Calculated properties

formation of Rh(CO)₂* and Cl* from RhCl(CO)₂* on the Al/Rh-terminated RhAl(110) slab with CH₃ preadsorbed at a surface density of 5.9 nm⁻², 1.01 nm² cell by optB88-vdW//rev-vdW-DF2 (remark: the same calculation in rev-vdW-DF2 missed its lab check on clean surfaces' barriers; it may split as it lands; no saddle, as the path falls straight to the products; the top lies below the separated reactants or products) => energy of the proposed path's top above the adsorbed reactant -0.07 eV
reaction Ir(C2H4)2(acac)* → Ir(CH3C(O)CC(CH3)O)(C2H4)2* + H* on Ir(111) precovered with 5.0 C2H5 per nm², 1.61 nm² cell, acac: acetylacetonate by optB88-vdW//rev-vdW-DF2 (remark: the same calculation in rev-vdW-DF2 missed its lab check on clean surfaces' barriers; the barrier may be far too high, as the top wasn't joined to the reactant; no saddle, as the path falls straight to the products) => energy of the proposed path's top above the adsorbed reactant 2.84 eV
dissociation of adsorbed SiH₄ into SiH₃* and H* on Rh(111) bearing 1.3 hexafluoroacetylacetonate per nm², 1.57 nm² cell, hfac: hexafluoroacetylacetonate by r²SCAN+rVV10//rev-vdW-DF2 (remark: the same calculation in rev-vdW-DF2 missed its lab check on clean surfaces' barriers; an adsorbed state may be short-lived; only a state on top of the layer, and a chemisorbed one may have been missed; it may split as it lands; no saddle, as the path falls straight to the products; the slab's lower magnetic state isn't used; further bonds break past the saddle) => energy of the proposed path's top above the adsorbed reactant 0.02 eV
decomposition of surface-bound SiHBr to surface-bound SiH and bromine adatom on Mo(321) by rev-vdW-DF2 (remark: this method missed its lab check; no saddle, as the path falls straight to the products) => energy of the proposed path's top above the adsorbed reactant 0.12 eV
I-loss step SiBrI* → SiBr* + I* on the ScSi(010) slab (Sc/Si-terminated, bulk cell edges c < a < b) by rev-vdW-DF2 (remark: this method missed its lab check; no saddle was found on the path; further bonds break past the saddle) => energy of the proposed path's top above the adsorbed reactant 0.17 eV
decomposition of surface-bound Al(CH₃)₃F to surface-bound Al(CH₃)₃ and fluorine adatom on Ru(0001) by optB88-vdW//rev-vdW-DF2 (remark: the same calculation in rev-vdW-DF2 missed its lab check; a bond is so stretched that an adsorbate may be little more than its pieces; a pose with a barely broken bond is lower; no saddle was found on the path; further bonds break past the saddle; the top lies below the separated reactants or products) => energy of the proposed path's top above the adsorbed reactant 1.22 eV
MoI₄(ads) → MoI₃(ads) + I(ads) on MoSi₂(112) (tetragonal, Si termination, Cl precoverage 8.1 nm⁻²), 1.24 nm² cell by optB88-vdW//rev-vdW-DF2 (remark: the same calculation in rev-vdW-DF2 missed its lab check on clean surfaces' barriers; the surface itself rearranges; it may split as it lands; the layer has a lower arrangement that the search missed; the layer rearranges into a higher form than its reference, and a lower one may exist; may include a further rebuilding of the surface; no saddle, and the path may rise further) => energy of the proposed path's top above the adsorbed reactant 2.06 eV
reaction Al(dmap)(CH3)* → Al(dmap)* + CH3* on Al-terminated NiAl(100), dmap: 1-dimethylamino-2-propoxide by rev-vdW-DF2 (remark: this method missed its lab check; no saddle was found on the path) => energy of the proposed path's top above the adsorbed reactant 0.18 eV